Simulation summary

Ba2NiPt6P (space group R-3m)
functional: r²SCAN
E_form: -0.70 eV per atom

Sr7Ir4O19 (space group P-1)
functional: r²SCAN
rigidity modulus: 56.7 GPa
Young's modulus: 145 GPa
ν: 0.28
density ρ: 7.13 g/cm3
bulk modulus of elasticity: 107 GPa
elastic anisotropy index Aᵁ: 0.10

MgNiPt4Ga2 (space group P4/mmm)
functional: r²SCAN
E_form: -0.65 eV per atom

CaPdGa2Al (space group Imm2)
functional: r²SCAN
4d orbital population per Pd atom (occupied states): 9.4
Pd 4d-band center vs. EF (occupied states): -3.63 eV
4s orbital population per Ga atom (occupied states): 1.2
Ga 4s-band center vs. EF (occupied states): -6.43 eV
4p orbital population per Ga atom (occupied states): 2.4
Ga 4p-band center vs. EF (occupied states): -2.95 eV

AgAlSiSe4 (space group I-4)
functional: r2SCAN+rVV10
energy above hull (E_hull): 0.0 meV/atom
crystal binding energy relative to isolated atoms: 3.84 eV per atom
density ρ: 4.70 g/cm3

La2Rh4PtSn3 (space group P-4m2)
functional: r²SCAN
5d orbital population per La atom (occupied states): 2.0
La 5d-band center vs. EF (occupied states): -2.49 eV
4f orbital population per La atom (occupied states): 0.2
La 4f-band center vs. EF (occupied states): -1.74 eV
4d orbital population per Rh atom (occupied states): 8.4
Rh 4d-band center vs. EF (occupied states): -2.33 eV

ZrCoH3 (space group Cmcm)
functional: r²SCAN
Zr-site Vzz: -3.45 ×10²¹ V/m²
η of the EFG at Zr: 0.58
absolute value of the nuclear quadrupole coupling constant of zirconium: 14.7 MHz
frequency of the uppermost Zr NQR line: 4.16 MHz
Co-site Vzz: 6.21 ×10²¹ V/m²
η of the EFG at Co: 0.40

La2CuScTe5 (space group Cmc21)
functional: r2SCAN+rVV10
elastic constant C44: 26.1 GPa
elastic constant C55: 39.1 GPa
elastic constant C66: 31.0 GPa